LAK on r²SCAN geometries run on nitrogen-doped SiGe (F-43m) with a dopant concentration of 8.7×10²⁰ atoms/cm³ (3.7% of the silicon replaced), ordered alloy, neutral dopants in a periodic supercell, undoped r2SCAN lattice parameters, without SOC (remark: not checked against measurements) finished: CBM-referenced L-valley energy of the dopant-free host = 0.451 eV, L-valley energy relative to the conduction band edge (doped minus undoped) = 0.110 eV
TASK on r²SCAN geometries run on phosphorus-doped SiGe (F-43m) with a dopant concentration of 3.7×10²⁰ atoms/cm³ (1.56% of the germanium replaced), ordered alloy, neutral dopants in a periodic supercell, undoped r2SCAN lattice parameters, without SOC (remark: not checked against measurements) finished: CBM-referenced L-valley energy of the dopant-free host = 0.541 eV, L-valley energy relative to the conduction band edge (doped minus undoped) = 0.032 eV
TASK on r²SCAN geometries run on SiGe (F-43m) with C on 6.25% of the Ge sites (1.5×10²¹ cm⁻³), ordered alloy, periodic array of neutral dopants, at the undoped r2SCAN lattice, no spin-orbit coupling (remark: not checked against measurements) finished: CBM-referenced L-valley energy of the dopant-free host = 0.541 eV
r2SCAN meta-GGA run on phosphorus-doped SiGe (F-43m) with a dopant concentration of 2.2×10²⁰ atoms/cm³ (0.926% of the silicon replaced), ordered alloy, neutral dopants in a periodic supercell, undoped r2SCAN lattice parameters, without SOC (remark: not checked against measurements) finished: CBM-referenced L-valley energy of the dopant-free host = 0.421 eV, L-valley energy relative to the conduction band edge (doped minus undoped) = 0.005 eV
HSE06 on r²SCAN geometries run on indium-doped SiGe (F-43m) with a dopant concentration of 7.3×10²⁰ atoms/cm³ (3.12% of the silicon replaced), ordered alloy, neutral dopants in a periodic supercell, undoped r2SCAN lattice parameters, without SOC (remark: not checked against measurements) finished: CBM-referenced L-valley energy of the dopant-free host = 0.427 eV, L-valley energy relative to the conduction band edge (doped minus undoped) = 0.022 eV
TASK on r²SCAN geometries run on SiGe (F-43m) with Sb on 3.12% of the Si sites (7.3×10²⁰ cm⁻³), ordered alloy, periodic array of neutral dopants, at the undoped r2SCAN lattice, no spin-orbit coupling (remark: not checked against measurements) finished: CBM-referenced L-valley energy of the dopant-free host = 0.541 eV, L-valley energy relative to the conduction band edge (doped minus undoped) = 0.003 eV
HSE06 on r²SCAN geometries run on SiGe (F-43m) with Sn on 3.12% of the Si sites (7.3×10²⁰ cm⁻³), ordered alloy, periodic array of neutral dopants, at the undoped r2SCAN lattice, no spin-orbit coupling (remark: not checked against measurements) finished: CBM-referenced L-valley energy of the dopant-free host = 0.427 eV, L-valley energy relative to the conduction band edge (doped minus undoped) = 0.019 eV
HSE06 on r²SCAN geometries run on nitrogen-doped SiGe (F-43m) with a dopant concentration of 7.3×10²⁰ atoms/cm³ (3.12% of the germanium replaced), periodically doped ordered alloy, neutral dopants in the 3m-symmetric configuration, cell held at the pristine r2SCAN size and shape, no spin-orbit interaction (remark: not checked against measurements) finished: CBM-referenced L-valley energy of the dopant-free host = 0.427 eV
HSE06 on r²SCAN geometries run on nitrogen-doped SiGe (F-43m) with a dopant concentration of 8.7×10²⁰ atoms/cm³ (3.7% of the germanium replaced), periodically doped ordered alloy, neutral dopants in the 3m-symmetric configuration, cell held at the pristine r2SCAN size and shape, no spin-orbit interaction (remark: not checked against measurements; another form is close in energy, and other methods may prefer it) finished: CBM-referenced L-valley energy of the dopant-free host = 0.430 eV, L-valley energy relative to the conduction band edge (doped minus undoped) = 0.107 eV
r2SCAN meta-GGA run on indium-doped SiGe (F-43m) with a dopant concentration of 3.7×10²⁰ atoms/cm³ (1.56% of the germanium replaced), ordered alloy, neutral dopants in a periodic supercell, undoped r2SCAN lattice parameters, without SOC (remark: not checked against measurements) finished: CBM-referenced L-valley energy of the dopant-free host = 0.421 eV, L-valley energy relative to the conduction band edge (doped minus undoped) = -0.003 eV
LAK on r²SCAN geometries run on boron-doped SiGe (F-43m) with a dopant concentration of 7.3×10²⁰ atoms/cm³ (3.12% of the silicon replaced), ordered alloy, neutral dopants in a periodic supercell, undoped r2SCAN lattice parameters, without SOC (remark: not checked against measurements) finished: CBM-referenced L-valley energy of the dopant-free host = 0.451 eV, L-valley energy relative to the conduction band edge (doped minus undoped) = -0.028 eV
r2SCAN meta-GGA run on GaAs (F-43m) with O on 6.25% of the As sites (1.4×10²¹ cm⁻³), periodic array of neutral dopants, at the undoped r2SCAN lattice, no spin-orbit coupling (remark: not checked against measurements; its carriers are neither clearly free nor bound) finished: CBM-referenced L-valley energy of the dopant-free host = 0.411 eV